With r2SCAN+rVV10, we obtain for the reaction Hthd → thd* + H* (by O-H scission, opening one of the surface's Si-O bonds; Hthd = 2,2,6,6-tetramethyl-3,5-heptanedione (enol)) on amorphous SiO2 with 4.1 OH per 100 Å² of surface (1.45 nm² periodic slab model) (remark: one patch of a glass that a learned potential made; the slab has a lower form) a Bader net atomic charge of the reacting Si at the saddle point of 3.35 e and a Bader net atomic charge of the reacting H at the saddle point of 0.67 e.